* α-alumina, As-on-Al substitution (As_Al), spin magnetic moments of 1 and 0 μB in charge states +1 and 0, respectively: r²SCAN (remark: one charge is never the lowest (negative U); such energies were too low in their lab check) vertical PL energy, conduction band electron captured by the defect at q = +1 2.96 eV, E_opt (vertical), electron photoionization to the conduction band from charge 0 5.81 eV, Eem^vert (h⁺ capture, initial q = 0) 1.34 eV, vertical photoionization energy for hole emission from charge state +1 4.19 eV
* cubic boron arsenide, H in an interstitial position (H_i), total spin moment of 1 μB in the 0 charge state and 0 μB in the -1 charge state, with a metastable structure in the -1 charge state: HISS (remark: such values missed their lab check) vertical PL energy, conduction band electron captured by the defect at q = 0 0.19 eV, E_opt (vertical), electron photoionization to the conduction band from charge -1 0.58 eV, Eem^vert (h⁺ capture, initial q = -1) 1.57 eV, vertical photoionization energy for hole emission from charge state 0 1.96 eV